DD-r²SCAN + one-dimensional multiphonon theory with HSE06 coupling run on HfZrO4 (#7), Fe replacing Hf (Fe(Hf)), overall spin moment 5 μB when the defect charge is +1, 6 μB when it is 0 (remark: the same atoms are lower as another defect; the spin is unsure; the host also self-traps holes; such values missed their lab check badly, and real capture can be far faster) finished: direct multiphonon hole capture cross-section at room temperature, charge state 0 = 2.1e-15 cm²
DD-r²SCAN + one-dimensional multiphonon theory with HSE06 coupling run on monoclinic Ga2O3, vacancy-Li pair (V(O)–Li(Ga)), Ga site: 4-fold O coordination, mean distance 1.84 Å, O site: 3-fold Ga coordination, mean distance 1.91 Å, net moment 2 μB (q = +2) and 1 μB (q = +1) (remark: the host also self-traps holes; from an extrapolated curve; the repulsion is overstated; such values missed their lab check badly, and real capture can be far faster) finished: direct multiphonon hole capture cross-section at room temperature, charge state +1 = 7.8e-20 cm²
HSE06 + one-dimensional multiphonon theory run on α-Al2O3 (R-3c), Mg on Al's site next to interstitial H, net spin 1 μB at charge +1 and 0 μB at charge 0, in a metastable form at charge +1 (remark: one charge is never the lowest (negative U); from an extrapolated curve; such values missed their lab check badly, and real capture can be far faster) finished: direct multiphonon hole capture cross-section at room temperature, charge state 0 = 5e-18 cm², direct multiphonon hole capture cross-section at 150 K, charge state 0 = 1.5e-18 cm², direct multiphonon hole capture cross-section at 450 K, charge state 0 = 1.5e-17 cm², hole capture coefficient C_p at room temperature by direct multiphonon capture, initial charge state 0 = 4e-11 cm³/s, E_a(σ_p) near 300 K, q = 0 before capture = 0.07 eV
r²SCAN + one-dimensional multiphonon theory with HSE06 coupling run on 3C-GaP, Ga vacancy (V(Ga)), overall spin moment 3 μB when the defect charge is 0, 2 μB when it is -1 (remark: the spin is unsure; the carrier changes its orbital on the way; from an extrapolated curve; other routes probably dominate; near or past the s-wave limit, so it only shows fast capture; such values missed their lab check badly, and real capture can be far faster) finished: direct multiphonon hole capture cross-section at room temperature, charge state -1 = 1.3e-13 cm²
r²SCAN + one-dimensional multiphonon theory with HSE06 coupling run on wurtzite AlN (P63mc), interstitial Al, net spin 1 μB at charge 0 and 0 μB at charge -1, in a metastable form at charge -1 (remark: depends on where the coupling is taken; such values missed their lab check badly, and real capture can be far faster) finished: direct multiphonon electron capture cross-section at room temperature, charge state 0 = 8.4e-20 cm²
HSE06 + one-dimensional multiphonon theory run on Si-I, Sb-As pair (Sb(Si)–As(Si)), overall spin moment 1 μB when the defect charge is +1, 0 μB when it is 0 (remark: it has rearranged away from the named sites; the pair isn't bound at some charges; one vibration describes it poorly; from an extrapolated curve; such values missed their lab check badly, and real capture can be far faster) finished: direct multiphonon hole capture cross-section at room temperature, charge state 0 = 4.8e-15 cm², direct multiphonon hole capture cross-section at 150 K, charge state 0 = 5.4e-15 cm², direct multiphonon hole capture cross-section at 450 K, charge state 0 = 4e-15 cm², hole capture coefficient C_p at room temperature by direct multiphonon capture, initial charge state 0 = 7.5e-08 cm³/s, E_a(σ_p) near 300 K, q = 0 before capture = -0.01 eV
HISS + one-dimensional multiphonon theory with HSE06 coupling run on rutile TiO2, Re replacing Ti (Re(Ti)), spin magnetic moments of 2 and 3 μB in charge states +1 and 0, respectively, metastable in charge state +1 (remark: the carrier changes its orbital on the way; depends on the cell's size; other routes probably dominate; such values missed their lab check badly, and real capture can be far faster) finished: direct multiphonon electron capture cross-section at room temperature, charge state +1 = 3e-18 cm²
DD-r²SCAN + one-dimensional multiphonon theory with HSE06 coupling run on tetragonal SrTiO3 (I4/mcm), Mn on Ti's site, net spin 3 μB at charge 0 and 4 μB at charge -1 (remark: depends on the cell's size; may include a distortion of the host itself; such values missed their lab check badly, and real capture can be far faster) finished: direct multiphonon electron capture cross-section at room temperature, charge state 0 = 5.9e-16 cm²
DD-r²SCAN + one-dimensional multiphonon theory with HSE06 coupling run on hexagonal La2O3 (P-3m1), Cu on La's site, net spin 0 μB at charge 0 and 1 μB at charge -1 (remark: it has rearranged away from the named sites; the host also self-traps holes; other routes probably dominate; such values missed their lab check badly, and real capture can be far faster) finished: direct multiphonon hole capture cross-section at room temperature, charge state -1 = 1.1e-15 cm²
HISS + one-dimensional multiphonon theory with HSE06 coupling run on quartz (SiO2) (#154), vacancy-F pair (V(O)–F(O)), spin magnetic moments of 1 and 0 μB in charge states 0 and -1, respectively, metastable in charge state -1 (remark: such values missed their lab check badly, and real capture can be far faster) finished: direct multiphonon electron capture cross-section at room temperature, charge state 0 = 1.4e-16 cm²
HSE06 + one-dimensional multiphonon theory run on 4H-SiC, vacancy-Mg pair (V(Si)–Mg(Si)), Si_h–Si_k site pair, M(q = -2) = 2 μ_B, M(q = -3) = 3 μ_B (remark: the same atoms are lower as another defect; the spin is unsure; may be a broken-symmetry spin state; the pair isn't bound at some charges; other routes probably dominate; such values missed their lab check badly, and real capture can be far faster) finished: direct multiphonon electron capture cross-section at room temperature, charge state -2 = 2.1e-23 cm², direct multiphonon electron capture cross-section at 150 K, charge state -2 = 1.2e-24 cm², direct multiphonon electron capture cross-section at 450 K, charge state -2 = 1.2e-22 cm², nonradiative electron capture coefficient at room temperature, direct multiphonon emission, for a center initially in charge state -2 = 4.1e-16 cm³/s, local Arrhenius activation energy of the electron-capture cross-section σ_n at about 300 K, trap charge -2 before capture = 0.11 eV
HSE06 + one-dimensional multiphonon theory run on monoclinic ZrO2 (P21/c), interstitial N, net spin 1 μB at charge +4 and 0 μB at charge +3, in a metastable form at charge +4 (remark: one charge is never the lowest (negative U); the host also self-traps holes; from an extrapolated curve; the repulsion is overstated; such values missed their lab check badly, and real capture can be far faster) finished: direct multiphonon hole capture cross-section at room temperature, charge state +3 = 1.4e-24 cm², direct multiphonon hole capture cross-section at 450 K, charge state +3 = 1.7e-22 cm², hole capture coefficient C_p at room temperature by direct multiphonon capture, initial charge state +3 = 8.8e-18 cm³/s
HISS + one-dimensional multiphonon theory with HSE06 coupling run on rhombohedral LaAlO3, Cr replacing Al (Cr(Al)), overall spin moment 2 μB when the defect charge is +1, 3 μB when it is 0 (remark: the carrier changes its orbital on the way; from an extrapolated curve; depends on where the coupling is taken; such values missed their lab check badly, and real capture can be far faster) finished: direct multiphonon hole capture cross-section at room temperature, charge state 0 = 2.2e-16 cm²
HISS + one-dimensional multiphonon theory with HSE06 coupling run on α-GaN, Ca-B pair (Ca(Ga)–B(Ga)), overall spin moment 1 μB when the defect charge is 0, 0 μB when it is -1 (remark: such values missed their lab check badly, and real capture can be far faster) finished: direct multiphonon electron capture cross-section at room temperature, charge state 0 = 2.7e-24 cm², direct multiphonon hole capture cross-section at room temperature, charge state -1 = 6.5e-15 cm²
r²SCAN + one-dimensional multiphonon theory with HSE06 coupling run on wurtzite ZnO, vacancy-Ag pair (V(Zn)–Ag(Zn)), overall spin moment 1 μB when the defect charge is 0, 0 μB when it is -1 (remark: depends on the cell's size; from an extrapolated curve; such values missed their lab check badly, and real capture can be far faster) finished: direct multiphonon electron capture cross-section at room temperature, charge state 0 = 6.6e-21 cm²
r²SCAN + one-dimensional multiphonon theory with HSE06 coupling run on ZB GaAs, Au replacing Ga (Au(Ga)), overall spin moment 2 μB when the defect charge is 0, 1 μB when it is -1 (remark: the spin is unsure; from an extrapolated curve; other routes probably dominate; such values missed their lab check badly, and real capture can be far faster) finished: direct multiphonon hole capture cross-section at room temperature, charge state -1 = 1.1e-15 cm²
r²SCAN + one-dimensional multiphonon theory with HSE06 coupling run on InGaZnO4 (P2/m), Si on Ga's site next to interstitial F, with its cations ordered, net spin 1 μB at charge +1 and 0 μB at charge 0, in a metastable form at charge 0 (remark: the same atoms are lower as another defect; one vibration describes it poorly; one charge would lose its carrier to a band; other routes probably dominate; such values missed their lab check badly, and real capture can be far faster) finished: direct multiphonon electron capture cross-section at room temperature, charge state +1 = 9e-17 cm²
r²SCAN + one-dimensional multiphonon theory with HSE06 coupling run on monoclinic HfO2 (#14), N-N pair (N(O)–N(O)), on O bonded to 3 Hf at 2.08 Å on average and O bonded to 3 Hf at 2.08 Å on average, magnetization 0 μB per cell at charge 0 and 1 μB per cell at charge -1, not the lowest-energy form at charge -1 (remark: it has rearranged away from the named sites; one charge is never the lowest (negative U); such values missed their lab check badly, and real capture can be far faster) finished: direct multiphonon electron capture cross-section at room temperature, charge state 0 = 7.3e-17 cm²
HSE06 + one-dimensional multiphonon theory run on bixbyite In2O3, vacancy-Sn pair (V(O)–Sn(In)), 6-fold O-coordinated In site, mean distance 2.19 Å, total magnetic moment 1 μB for q = +2 and 0 μB for q = +1 (remark: one charge is never the lowest (negative U); the pair isn't bound at some charges; from an extrapolated curve; near or past the s-wave limit, so it only shows fast capture; such values missed their lab check badly, and real capture can be far faster) finished: direct multiphonon electron capture cross-section at room temperature, charge state +2 = 1e-11 cm², direct multiphonon electron capture cross-section at 150 K, charge state +2 = 2.4e-11 cm², direct multiphonon electron capture cross-section at 450 K, charge state +2 = 5.7e-12 cm², nonradiative electron capture coefficient at room temperature, direct multiphonon emission, for a center initially in charge state +2 = 0.00025 cm³/s, local Arrhenius activation energy of the electron-capture cross-section σ_n at about 300 K, trap charge +2 before capture = -0.04 eV